When amorphous Si67B33 oxynitride with 14% N is calculated with r2SCAN+rVV10 (remark: a learned potential made the glass), the dens. is 2.205 g/cm^3, the Young's modulus is 67.751 GPa, the average coordination number of the cations is 3.638, the average bond length d_avg is 1.574 Å and the formation energy per atom is -2.511 eV atom⁻¹. We ran r2SCAN+rVV10 on 37.9In2O3·33.1ZnO·29SnO2 glass (remark: a learned potential made the glass) and found that its ⟨Z*⟩ of In is 3.26 e, its ⟨Z*⟩ of O is -2.13 e, its ⟨Z*⟩ of Sn is 4.00 e and its ⟨Z*⟩ of Zn is 2.17 e. When amorphous Si87O7C6 at 2.470 g/cm³ is calculated with r2SCAN+rVV10 (remark: a learned potential made the glass), the Cahill minimum lattice thermal conductivity at 300 K is 1.1 W/m·K, the high-temperature limit of the Cahill-Pohl minimum thermal conductivity is 1.4 W/m·K, the longitudinal acoustic (LA) sound velocity v_LA is 7.86 km s⁻¹ and the transverse sound velocity is 4.50 km s⁻¹. We ran r2SCAN+rVV10 on 52SnO2-26SiO2-22ZnO glass (mol%) (remark: a learned potential made the glass) and found that its mass density ρ_m is 5.21 g/cm^3. When glassy Ni76Si13Cu11 is calculated with DFT (r2SCAN) (remark: a learned potential made the glass), the dens. is 8.480 g/cm^3, the ⟨CN⟩ is 12.471, the average bond length d_avg is 2.480 Å and the formation energy per atom is -0.089 eV atom⁻¹. When amorphous La52Hf48 oxide is calculated with r2SCAN+rVV10 (remark: a learned potential made the glass), the isochoric specific heat capacity from harmonic phonons at 500 K is 0.338 kJ/(kg K) and the isochoric specific heat capacity from harmonic phonons at 600 K is 0.346 kJ/(kg K). When 60Ta2O5-40BaO glass (mol%) is calculated with r2SCAN with HSE06's shift (remark: a learned potential made the glass), the theoretical Tauc bandgap E_g is 4.940 eV and the n at 633 nm is 1.979. When amorphous Bi58Nb35Ti7 oxide is calculated with r2SCAN+rVV10 (remark: a learned potential made the glass), the Cahill minimum lattice thermal conductivity at 300 K is 0.60 W/m·K, the high-temperature limit of the Cahill-Pohl minimum thermal conductivity is 0.62 W/m·K, the longitudinal acoustic (LA) sound velocity v_LA is 3.33 km s⁻¹ and the transverse sound velocity is 1.79 km s⁻¹. We ran DFT (r2SCAN) on interstitial Co (Co_i) in La40O60 glass (site average) (remark: the same calculation in HSE06 failed its lab check; a learned potential made the glass) and found that its transition level ε(+4/+3) measured from the VBM is 0.21 eV, its transition level ε(+3/+2) measured from the VBM is 1.03 eV, its transition level ε(+2/+1) measured from the VBM is 2.28 eV and its transition level ε(+1/0) measured from the VBM is 2.97 eV. When amorphous Ta74Al16Zr10 oxide is calculated with r2SCAN+rVV10 (remark: a learned potential made the glass; this method failed its lab check; its conductivities tend to be low), the κ_AF at 100 K is 0.357 W/m·K, the κ_AF at 150 K is 0.484 W/m·K, the κ_AF at 200 K is 0.576 W/m·K, the κ_AF at 250 K is 0.644 W/m·K, the κ_AF at 400 K is 0.763 W/m·K and the κ_AF at 500 K is 0.803 W/m·K. We ran hybrid DFT (HSE06) on interstitial N (N_i) in Ta28.57O71.43 glass (remark: this method missed its lab check; a learned potential made the glass) and found that its standard deviation of the vertical +1 → 0 trap level above the valence band edge, taken over sites is 0.32 eV, its standard deviation of the vertical 0 → +1 trap level above the valence band edge, taken over sites is 0.28 eV, its standard deviation of the vertical 0 → -1 trap level above the valence band edge, taken over sites is 0.17 eV, its standard deviation of the vertical -1 → 0 trap level above the valence band edge, taken over sites is 0.42 eV, its standard deviation of the vertical -2 → -1 trap level above the valence band edge, taken over sites is 0.23 eV and its standard deviation of the vertical -2 → -3 trap level above the valence band edge, taken over sites is 0.31 eV. When Ge40As13S31Te16 glass is calculated with r2SCAN+rVV10 (remark: a learned potential made the glass), the mass density ρ_m is 4.29 g/cm^3. When Si0.69Ca0.31O0.676N0.676 glass is calculated with r2SCAN+rVV10 (remark: a learned potential made the glass), the isochoric specific heat capacity from harmonic phonons at 500 K is 0.913 kJ/(kg K) and the isochoric specific heat capacity from harmonic phonons at 600 K is 0.966 kJ/(kg K). When 60ZnO·40SnO2 glass is calculated with r2SCAN+rVV10 (remark: a learned potential made the glass), the dens. is 6.182 g/cm^3, the Young's modulus is 112.346 GPa, the average coordination number of the cations is 5.004, the average bond length d_avg is 2.032 Å and the formation energy per atom is -1.666 eV atom⁻¹. We ran hybrid DFT (HSE06) on Se on O's site in amorphous In2O3 (mean over sites) (remark: this method failed its lab check; a learned potential made the glass) and found that its transition level ε(+1/0) measured from the VBM is 1.28 eV, its transition level ε(+1/0) measured down from the CBM is 0.85 eV, its transition level ε(+2/0) measured from the VBM is 1.86 eV and its transition level ε(+2/0) measured down from the CBM is 0.26 eV. When 53Al2O3-47Ta2O5 glass (mol%) is calculated with DFT (r2SCAN) (remark: a learned potential made the glass), the total dielectric constant (electronic + ionic) is 12.031. We ran DFT (r2SCAN) on an Y substitutional on Si (Y_Si) in Si33.33O66.67 glass (averaged over sites, E_F = E_VBM, μ_Y from hcp Y and μ_Si from elemental Si) (remark: the same calculation in HSE06 failed its lab check; a learned potential made the glass) and found that its formation energy E^f[X^q] at q = 0 is 1.89 eV and its formation energy E^f[X^q] at q = -1 is 3.61 eV. We ran r2SCAN+rVV10 on amorphous Ga53In25Al12Zn10 oxide (remark: a learned potential made the glass) and found that its dens. is 5.413 g/cm^3, its Young's modulus is 113.070 GPa, its average coordination number of the cations is 4.725, its average bond length d_avg is 1.961 Å and its formation energy per atom is -2.056 eV atom⁻¹. When Zr50W10N40 glass is calculated with DFT (r2SCAN) (remark: a learned potential made the glass; some cells are partly ordered), the isochoric specific heat capacity from harmonic phonons at 500 K is 0.334 kJ/(kg K) and the isochoric specific heat capacity from harmonic phonons at 600 K is 0.341 kJ/(kg K). When glassy Fe64Ta20Si16 is calculated with DFT (r2SCAN) (remark: a learned potential made the glass; some cells are partly ordered), the mass density ρ_m is 9.74 g/cm^3. We ran a learned potential on 86.4SiO2-13.6Sc2O3 glass (mol%) and found that its dens. is 2.457 g/cm^3, its atomic density (N) is 68.497 atoms/nm³ and its average coordination number of the cations is 4.305. When 82.4HfO2-14.7Al2O3-2.9La2O3 glass (mol%) is calculated with r2SCAN with HSE06's shift (remark: a learned potential made the glass), the theoretical Tauc bandgap E_g is 5.564 eV and the n at 633 nm is 2.006. When 57.3Ta2O5-38.7SiO2-4Ga2O3 glass (mol%) is calculated with r2SCAN+rVV10 (remark: a learned potential made the glass), the isochoric specific heat capacity from harmonic phonons at 100 K is 0.141 kJ/(kg K), the isochoric specific heat capacity from harmonic phonons at 150 K is 0.207 kJ/(kg K), the isochoric specific heat capacity from harmonic phonons at 200 K is 0.260 kJ/(kg K), the isochoric specific heat capacity from harmonic phonons at 250 K is 0.300 kJ/(kg K), the isochoric specific heat capacity from harmonic phonons at 300 K is 0.332 kJ/(kg K) and the isochoric specific heat capacity from harmonic phonons at 400 K is 0.377 kJ/(kg K). When Al0.63Mg0.27Hf0.05Si0.05O0.877N0.358 glass is calculated with r2SCAN with HSE06's shift (remark: a learned potential made the glass), the theoretical Tauc bandgap E_g is 4.464 eV and the n at 633 nm is 1.818. We ran r2SCAN+rVV10 on 69.8HfO2-26TiO2-4.2Ta2O5 glass (mol%) (remark: a learned potential made the glass; this method failed its lab check; its conductivities tend to be low) and found that its Allen–Feldman (AF) thermal conductivity at T = 300 K is 0.859 W/m·K and its α(300 K) is 0.336 mm²/s. We ran r2SCAN+rVV10 on Si0.79Zr0.16Al0.05O0.867N0.739 glass (remark: a learned potential made the glass; this method failed its lab check; its conductivities tend to be low) and found that its Allen–Feldman (AF) thermal conductivity at T = 300 K is 0.990 W/m·K and its α(300 K) is 0.491 mm²/s. When Al0.85Si0.15O0.63N0.63 glass is calculated with r2SCAN+rVV10 (remark: a learned potential made the glass; this method failed its lab check; its conductivities tend to be low), the κ_AF at 100 K is 0.555 W/m·K, the κ_AF at 150 K is 0.898 W/m·K, the κ_AF at 200 K is 1.16 W/m·K, the κ_AF at 250 K is 1.35 W/m·K, the κ_AF at 400 K is 1.68 W/m·K and the κ_AF at 500 K is 1.79 W/m·K. We ran r2SCAN+rVV10 on 93.6SiO2-6.4B2O3 glass (mol%) (remark: a learned potential made the glass; the cells have voids) and found that its isochoric specific heat capacity from harmonic phonons at 100 K is 0.265 kJ/(kg K), its isochoric specific heat capacity from harmonic phonons at 150 K is 0.413 kJ/(kg K), its isochoric specific heat capacity from harmonic phonons at 200 K is 0.541 kJ/(kg K), its isochoric specific heat capacity from harmonic phonons at 250 K is 0.650 kJ/(kg K), its isochoric specific heat capacity from harmonic phonons at 300 K is 0.743 kJ/(kg K) and its isochoric specific heat capacity from harmonic phonons at 400 K is 0.888 kJ/(kg K). We ran r2SCAN+rVV10 on Ge20Se42Te38 glass (remark: a learned potential made the glass) and found that its mass density ρ_m is 4.88 g/cm^3. We ran DFT (r2SCAN) on Ni54Si34B12 glass (remark: a learned potential made the glass; not converged) and found that its thermopower at 300 K is -1.4 uV/K. When Sb22Te32Se24S22 glass is calculated with r2SCAN+rVV10 (remark: a learned potential made the glass; its conductivities tend to be high), the Cahill minimum lattice thermal conductivity at 300 K is 0.26 W/m·K, the high-temperature limit of the Cahill-Pohl minimum thermal conductivity is 0.27 W/m·K, the longitudinal acoustic (LA) sound velocity v_LA is 2.30 km s⁻¹ and the transverse sound velocity is 1.24 km s⁻¹. We ran r2SCAN+rVV10 on 77ZnO·23SnO2 glass (remark: a learned potential made the glass) and found that its mass density ρ_m is 5.88 g/cm^3.